Computed values

Formula  Symmetry  System  Method  Remark  Result
Te(iPr)2 adsorbed on hydroxylated α-Al2O3(0001), with 15.3 bridging OH per nm²  -  0.73 intact molecules per nm²  RPBE-D3//r2SCAN+rVV10  not checked against measurements  binding energy to the surface (negative if bound) -0.82 eV
gas-phase dissociation SnF(dmamp)⁺ → SnF⁺ + dmamp  -  dmamp: 1-dimethylamino-2-methyl-2-propoxo  ωB97M-V//ωB97X-D3(BJ)  not checked against measurements  ΔE<sub>diss</sub>(0 K) 3.26 eV
LaPtSi2  Cmcm  r2SCAN structure, axes c < a < b  PBEsol + Boltzmann transport with a constant mean free path  the same calculation in r2SCAN missed its lab check; so anisotropic that a polycrystal's value can lie far from the mean  Hall carrier density at 295 K from the absolute value of the average Hall coefficient 1.62 ×10²² cm⁻³; μ<sub>Hall</sub>/ℓ (T = 295 K, MFP ℓ in nm) 2.29 cm²/Vs
F-terminated m-HfO<sub>2</sub>(-111) (18.3 F nm⁻²)  -  reaction Hf* + 4 F* + Al(CH3)3(g) → Hf vacancy + HfF3(CH3)(g) + AlF(CH3)2(g) at a top Hf atom (originally bonded to already come out onto the surface, 6.3 Å from its site, and has 6 F), reconstructed surface, 1.31 nm² cell  r2SCAN+rVV10  this method missed its lab check on which materials etch; the surface has many rebuilt forms, and lower ones may exist; the surface is metastable, as it has a lower form  net reaction energy per atom removed 2.96 eV
Cu occupying Si sites at the (211) twin boundary of C11b MoSi<sub>2</sub>  -  substituted for Si where the boundary is most open, one solute atom per 0.85 nm² of grain boundary  DFT-r2SCAN  not checked against measurements  segregation energy relative to a substitutional site in bulk MoSi<sub>2</sub> (negative = favorable segregation) -1.05 eV
NiSi  Pnma, #62  unsupported (010) film with a thickness of 1.84 nm, made, 11-layer slab  PBEsol on rescaled r2SCAN geometries  not checked against measurements  per-atom excess energy E<sub>exc</sub> vs. bulk (0 K) 0.173 eV per atom; excess energy normalized by the nominal surface area at 0 K 2.14 J/m^2
an isolated pair of neutral Kr and Te atoms  -  lowest electronic state found, positive if the Te end is positive  scalar-relativistic r2SCAN  -  dipole moment with the atoms 1.3 Å apart -4.10 D; dipole moment with the atoms 1.4 Å apart -4.13 D; dipole moment with the atoms 1.5 Å apart -4.11 D; dipole moment with the atoms 1.6 Å apart -4.07 D; dipole moment with the atoms 1.8 Å apart -3.94 D; dipole moment with the atoms 2 Å apart -3.74 D
gas-phase dissociative ionization e⁻ + 1-C4F8 → CF3CF2CFCF + F⁺ + 2 e⁻  -  parent molecule: octafluoro-1-butene  PBE0-D3(BJ)//ωB97X-D3(BJ)  -  thermochemical threshold at 0 K 22.76 eV
α-In2Se3-type monolayer of In2Se3 at the transition state of uniform reversal with its dipole like the polar form's  -  the polar form is taken with its fourfold metal below and sixfold above, in an applied vertical field D/ε0, positive upward, atoms held fixed  DFT (LDA)  not checked against measurements  relative energy with respect to the polar structure at 2 V/nm 33.47 meV per 5-atom cell
clean, atomically flat fcc Cu(111)  -  surface area per cell: 89 Å²  DFT-r2SCAN  -  relative change of the spacing between the first and second atomic layers on relaxation -1.1 %
CaIn  Pm-3m  r2SCAN structure  r2SCAN + SOC + Boltzmann transport with a constant mean free path  the same calculation in r2SCAN missed its lab check; the lattice has imaginary phonons at 295 K in one or more functionals; the mean Hall coefficient's sign depends on the scattering that is assumed  ordinary low-field Hall coefficient R<sub>H</sub> at 295 K (negative for electrons) 0.738 ×10⁻¹⁰ m³/C
polar orthorhombic (Pca21) HfO2 with Si on 6.25% of the cation sites  -  (001) film at 0% biaxial strain, one quasi-random Hf30Si2O64 cell, uniform polarization reversal with oxygen crossing the cation planes, through Pbcm  r2SCAN+rVV10  not checked against measurements  barrier height for polarization switching 199.0 meV per formula unit; energy of the polarization-reversed state with respect to the starting state, for a fixed dopant arrangement 0.2 meV per formula unit; c-axis spontaneous polarization, half the polarization change on switching 81.2 μC cm⁻²